Task: estimate the RPBE//rev-vdW-DF2 result for the reaction Mo(PhEt)2* → Mo(cyclo[C(CHCH3)CHCHCHCHCH])(PhEt)* + H* on Mo(110) precovered with 4.6 CN per nm² (1.75 nm² cell, PhEt: ethylbenzene) (remark: the reactant is unbound in this method, so this means little).
Answer: activation barrier from the adsorbed reactant 0.73 eV

Q: What does r²SCAN+rVV10//rev-vdW-DF2 give for I–Si bond cleavage in adsorbed SiI, leaving I* and Si*, on tetragonal WSi$_{2}$(112) with Si termination (remark: the same calculation in rev-vdW-DF2 missed its lab check)?
A: The activation barrier from the adsorbed reactant is 0.07 eV.

Q: What does RPBE//rev-vdW-DF2 give for the reaction Al(Me-amd)(CH3)* → Al(CH3)* + Me-amd* on Al/Ni-terminated NiAl(110) (Me-amd: N,N'-dimethylacetamidinate) (remark: DFT didn't follow the whole path)?
A: The activation barrier from the adsorbed reactant is 0.76 eV.

Task: estimate the optB88-vdW//rev-vdW-DF2 result for splitting of chemisorbed CH$_{2}$NH$_{2}$ into adsorbed CHNH$_{2}$ and a hydrogen adatom on Al-terminated RuAl(100) (remark: the same calculation in rev-vdW-DF2 missed its lab check).
Answer: activation barrier from the adsorbed reactant 1.66 eV

Task: estimate the optB88-vdW//rev-vdW-DF2 result for the reaction Al(Cp)* → Al* + (Cp)* on Al-terminated θ-CuAl2(001) precovered with 10.9 Al per nm² (1.46 nm² cell) (remark: the same calculation in rev-vdW-DF2 missed its lab check on clean surfaces' barriers; the surface itself rearranges).
Answer: activation barrier from the adsorbed reactant 0.57 eV

Q: What does r²SCAN+rVV10//rev-vdW-DF2 give for splitting of adsorbed cyclo[CH(SiI)CHCHCHCH] into adsorbed Cp and adsorbed SiI on the Si-terminated (111) facet of CoSi$_{2}$ (remark: the same calculation in rev-vdW-DF2 missed its lab check)?
A: The activation barrier from the adsorbed reactant is 0.64 eV.

Q: What does RPBE//rev-vdW-DF2 give for the reaction [CH3][N]1[SiH]2[N]([CH3])[C]12[CH3]* → cyclo[C(CH3)(NCH3)N(CH3)SiH]* on Ir(111) (remark: a pose with a barely broken bond is lower; it probably has a faster way to split; further bonds break past the saddle; the top lies below the separated reactants or products)?
A: The activation barrier from the adsorbed reactant is 0.36 eV.

Q: What does r²SCAN+rVV10//rev-vdW-DF2 give for cyclo[CH(SiI)CHCHCHCH](ads) → cyclo[CH(Si)CHCHCHCH](ads) + I(ads) over Si-terminated NiSi$_{2}$ (111) (remark: the same calculation in rev-vdW-DF2 missed its lab check)?
A: The activation barrier from the adsorbed reactant is 0.20 eV.

Task: estimate the optB88-vdW//rev-vdW-DF2 result for the reaction CH2* → CH* + H* on Si-terminated IrSi(011) (axes b < a < c) (remark: the same calculation in rev-vdW-DF2 missed its lab check).
Answer: activation barrier from the adsorbed reactant 1.28 eV

Task: estimate the RPBE//rev-vdW-DF2 result for Mo(NH$_{3}$)(PF$_{3}$)* dissociation to Mo(NH$_{2}$)(PF$_{3}$)* and H* on the Mo/N termination of β-Mo$_{2}$N(001).
Answer: activation barrier from the adsorbed reactant 0.82 eV

Task: estimate the RPBE//rev-vdW-DF2 result for the reaction cyclo[CH2CH2CH2CHCH]* → cyclo[CH2CH2CHCHCH]* + H* on Mo/Si-terminated tetragonal MoSi2(110) (remark: the reactant is unbound in this method, so this means little).
Answer: activation barrier from the adsorbed reactant 0.74 eV

Q: What does optB88-vdW//rev-vdW-DF2 give for SiCl$_{2}$I$_{2}$* -> SiClI$_{2}$* + Cl* on RhSi(011) with the MnP structure, Si-terminated, in the b < a < c setting (remark: the same calculation in rev-vdW-DF2 missed its lab check; a reactant or product has no intact minimum; further bonds break past the saddle)?
A: The activation barrier from the adsorbed reactant is 0.23 eV and the energy of the transition state relative to the gas-phase reactant is -0.72 eV.